{"compound": "K2CeUO6", "space_group": "#225", "method": "r²SCAN", "potassium electric field gradient (Vzz) [×10²¹ V/m²]": 0.00, "cerium electric field gradient (Vzz) [×10²¹ V/m²]": 0.00, "uranium electric field gradient (Vzz) [×10²¹ V/m²]": 0.00, "oxygen electric field gradient (Vzz) [×10²¹ V/m²]": 1.59, "EFG asymmetry parameter η at the O site": 0.00, "unsigned quadrupole coupling constant (QCC) of O [MHz]": 0.985}
{"compound": "PdCr2O6", "space_group": "#58", "method": "r2SCAN+U", "chromium electric field gradient (Vzz) [×10²¹ V/m²]": -5.28, "EFG asymmetry parameter η at the Cr site": 0.86, "unsigned quadrupole coupling constant (QCC) of Cr [MHz]": 19.2, "highest Cr NQR frequency [MHz]": 10.7}
{"compound": "NaIn2PaBr8", "space_group": "#10", "method": "r2SCAN+rVV10", "sodium electric field gradient (Vzz) [×10²¹ V/m²]": -0.40, "EFG asymmetry parameter η at the Na site": 0.82, "unsigned quadrupole coupling constant (QCC) of Na [MHz]": 1.01, "highest Na NQR frequency [MHz]": 0.561, "indium electric field gradient (Vzz) [×10²¹ V/m²]": 8.71, "EFG asymmetry parameter η at the In site": 0.37}
{"compound": "YAg3Te3", "space_group": "#148", "method": "r2SCAN+rVV10", "silver electric field gradient (Vzz) [×10²¹ V/m²]": -3.80, "EFG asymmetry parameter η at the Ag site": 0.88, "yttrium electric field gradient (Vzz) [×10²¹ V/m²]": 1.94, "EFG asymmetry parameter η at the Y site": 0.00, "tellurium electric field gradient (Vzz) [×10²¹ V/m²]": 9.47, "EFG asymmetry parameter η at the Te site": 0.17}
{"compound": "PdAuIn2", "space_group": "#164", "method": "r²SCAN", "palladium electric field gradient (Vzz) [×10²¹ V/m²]": -9.57, "EFG asymmetry parameter η at the Pd site": 0.00, "unsigned quadrupole coupling constant (QCC) of Pd [MHz]": 153, "highest Pd NQR frequency [MHz]": 45.8, "indium electric field gradient (Vzz) [×10²¹ V/m²]": 9.74, "EFG asymmetry parameter η at the In site": 0.00}
{"compound": "CsRb2YBr6", "space_group": "#14", "method": "r2SCAN+rVV10", "cesium electric field gradient (Vzz) [×10²¹ V/m²]": 5.17, "EFG asymmetry parameter η at the Cs site": 0.81, "unsigned quadrupole coupling constant (QCC) of Cs [MHz]": 0.429, "highest Cs NQR frequency [MHz]": 0.085, "rubidium electric field gradient (Vzz) [×10²¹ V/m²]": 2.72, "EFG asymmetry parameter η at the Rb site": 0.53}
{"compound": "Cr2Co3Ir3", "space_group": "#187", "method": "r²SCAN", "cobalt electric field gradient (Vzz) [×10²¹ V/m²]": -1.91, "EFG asymmetry parameter η at the Co site": 0.51, "unsigned quadrupole coupling constant (QCC) of Co [MHz]": 19.4, "highest Co NQR frequency [MHz]": 4.05}
{"compound": "Sc12Co5In", "space_group": "Immm", "method": "r²SCAN", "indium electric field gradient (Vzz) [×10²¹ V/m²]": 4.58, "EFG asymmetry parameter η at the In site": 0.85, "unsigned quadrupole coupling constant (QCC) of In [MHz]": 85.5, "highest In NQR frequency [MHz]": 13.4}
{"compound": "lithium cobalt arsenate (LiCoAsO4)", "space_group": "#62", "method": "r2SCAN+U", "lithium electric field gradient (Vzz) [×10²¹ V/m²]": 0.093, "EFG asymmetry parameter η at the Li site": 0.97, "unsigned quadrupole coupling constant (QCC) of Li [MHz]": 0.090, "highest Li NQR frequency [MHz]": 0.051, "cobalt electric field gradient (Vzz) [×10²¹ V/m²]": 10.2, "EFG asymmetry parameter η at the Co site": 0.38}
{"compound": "La2Rh2Si", "space_group": "#15", "method": "r²SCAN", "silicon electric field gradient (Vzz) [×10²¹ V/m²]": -2.03, "EFG asymmetry parameter η at the Si site": 0.39}
{"compound": "ScIrPdGa", "space_group": "#119", "method": "r²SCAN", "scandium electric field gradient (Vzz) [×10²¹ V/m²]": -0.80, "EFG asymmetry parameter η at the Sc site": 0.00, "unsigned quadrupole coupling constant (QCC) of Sc [MHz]": 4.26, "highest Sc NQR frequency [MHz]": 0.912, "palladium electric field gradient (Vzz) [×10²¹ V/m²]": 4.16, "EFG asymmetry parameter η at the Pd site": 0.00}
{"compound": "Cr3Fe3GeAs2", "space_group": "#189", "method": "r²SCAN", "chromium electric field gradient (Vzz) [×10²¹ V/m²]": -1.16, "EFG asymmetry parameter η at the Cr site": 0.47, "unsigned quadrupole coupling constant (QCC) of Cr [MHz]": 4.20, "highest Cr NQR frequency [MHz]": 2.18, "iron electric field gradient (Vzz) [×10²¹ V/m²]": -1.31, "EFG asymmetry parameter η at the Fe site": 0.18}
{"compound": "Ni2Rh4Sn2B", "space_group": "#139", "method": "r²SCAN", "nickel electric field gradient (Vzz) [×10²¹ V/m²]": 0.42, "EFG asymmetry parameter η at the Ni site": 0.00, "unsigned quadrupole coupling constant (QCC) of Ni [MHz]": 1.66, "highest Ni NQR frequency [MHz]": 0.828, "rhodium electric field gradient (Vzz) [×10²¹ V/m²]": -5.44, "EFG asymmetry parameter η at the Rh site": 0.29}
{"compound": "Ca2AgGe2Si", "space_group": "Fmmm", "method": "r²SCAN", "silver electric field gradient (Vzz) [×10²¹ V/m²]": 12.3, "EFG asymmetry parameter η at the Ag site": 0.22, "germanium electric field gradient (Vzz) [×10²¹ V/m²]": 4.59, "EFG asymmetry parameter η at the Ge site": 0.06, "unsigned quadrupole coupling constant (QCC) of Ge [MHz]": 21.8, "highest Ge NQR frequency [MHz]": 3.62}
{"compound": "Ba2Pd2GaAl", "space_group": "#72", "method": "r2SCAN+rVV10", "barium electric field gradient (Vzz) [×10²¹ V/m²]": 2.56, "EFG asymmetry parameter η at the Ba site": 0.00, "unsigned quadrupole coupling constant (QCC) of Ba [MHz]": 14.6, "highest Ba NQR frequency [MHz]": 7.30, "palladium electric field gradient (Vzz) [×10²¹ V/m²]": 1.16, "EFG asymmetry parameter η at the Pd site": 0.03}
{"compound": "Ba4SrCa2", "space_group": "#166", "method": "r²SCAN", "strontium electric field gradient (Vzz) [×10²¹ V/m²]": -2.83, "EFG asymmetry parameter η at the Sr site": 0.00, "unsigned quadrupole coupling constant (QCC) of Sr [MHz]": 20.9, "highest Sr NQR frequency [MHz]": 3.48, "calcium electric field gradient (Vzz) [×10²¹ V/m²]": 0.89, "EFG asymmetry parameter η at the Ca site": 0.00}